Computed values

[r2SCAN] MgMn₂B₄ in Immm, (0 0 1) slab: surface energy per unit area = 2.73 J m-2
[r2SCAN] V6InSn in P4/mmm: bulk elastic modulus = 127 GPa
[r2SCAN+rVV10] La₂GeTe₄ in P4̄m2: volumetric mass density = 6.61 g/cc, energy relative to competing phases = 50 meV atom⁻¹, cohesive energy (E_coh) = 4.58 eV atom⁻¹, density of states at the Fermi energy = 0.20 per eV per atom
[r2SCAN+rVV10] ScInSb2 in Pc: average volume per atom = 29.1 Å^3/atom
[r2SCAN] YReN₃ in Pnma, (0 0 1) slab: work function = 3.85 eV
[r2SCAN+rVV10] Bi2Sn3Te6 in R-3m: volumetric mass density = 6.91 g/cc, energy relative to competing phases = 23 meV atom⁻¹, cohesive energy (E_coh) = 3.00 eV atom⁻¹, density of states at the Fermi energy = 0.04 per eV per atom
[r2SCAN+U] NiCoV₂O₇ in Cc: G-modulus = 32 GPa, elastic modulus (E) = 86 GPa
[r2SCAN] CaMnNbN3 in Cc, (110) surface (remark: may be polar): surface energy per unit area = 1.42 J m-2
[HSE06] krypton difluoride (KrF₂) in P2₁2₁2₁: theoretical minimum vertical gap between the valence and conduction bands = 5.26 eV
[r2SCAN] Sc2Hf2Fe5Co3 in P-6m2, (10-10) surface: surface energy per unit area = 2.24 J m-2
[r2SCAN+U+rVV10] Cr₂Ru₂O₁₁ in Pmmn: formation energy = -1.25 eV atom⁻¹
[r2SCAN] Ca₄Ga₅Sb₁₀ in Pmc2₁, treated as non-magnetic: theoretical band gap Eg = 0.00 eV
[r2SCAN] MgRu₂O₅ in Pmn2₁: highest magnetic moment on any atom = 0.95 μ_B, magnetization = 0.00 T, magnitude of the spin polarization at the Fermi level = 0.00 %
[r2SCAN+U+rVV10] V(AsO₄)F in P4₁: theoretical minimum vertical gap between the valence and conduction bands = 1.51 eV
[PET-OMat, harmonic, on a structure that the potential relaxed and DFT didn't] CoHfSnO₆ in P321: lowest Γ-point optical phonon frequency from a machine-learned potential (negative if imaginary) = 99 cm^-1, highest Γ-point phonon frequency without LO-TO splitting (machine-learning potential) = 716 cm^-1, lowest cell-doubling zone-boundary phonon frequency (MLIP, imaginary modes shown as negative) = 65 cm^-1, MLIP minimum phonon frequency ω_min (negative if imaginary, otherwise 0) = 0 cm^-1, maximum phonon frequency (machine-learning potential) = 725 cm^-1, ⟨ωph⟩ (ML potential) = 365 cm^-1
[r2SCAN] HfNbC in Pmn2₁: volumetric mass density = 10.35 g/cc, energy relative to competing phases = 102 meV atom⁻¹, cohesive energy (E_coh) = 7.44 eV atom⁻¹, density of states at the Fermi energy = 0.35 per eV per atom
[r2SCAN] Sr₃AuPO₂ in Pmma: volumetric mass density = 5.86 g/cc, energy relative to competing phases = 192 meV atom⁻¹, cohesive energy (E_coh) = 4.51 eV atom⁻¹
[r2SCAN] Nb₄CrC₄ in I4/m, (0 0 1) slab: surface energy per unit area = 1.87 J m-2
[r2SCAN+U] VAs₂O₆ in P3̄1m: bulk elastic modulus = 166 GPa
[r2SCAN] La₂CuSiN₄ in I4̄: volumetric mass density = 6.55 g/cc, energy relative to competing phases = 318 meV atom⁻¹, cohesive energy (E_coh) = 5.38 eV atom⁻¹
[r2SCAN] NbOF in P2/m: formation energy = -2.79 eV atom⁻¹
[HSE06] Na3MoO5 in I4/mmm: theoretical minimum vertical gap between the valence and conduction bands = 3.32 eV
[HSE06] Ac₂MgAgSbAs₂ in R3m: theoretical minimum vertical gap between the valence and conduction bands = 1.32 eV
[r2SCAN+U] ZrTi₂O₅ in Cmcm: formation energy = -3.38 eV atom⁻¹